First-principles data

GaInBi2 (P3m1) by PET-MAD-S 1.6 (machine-learned potential) → compression modulus 37 GPa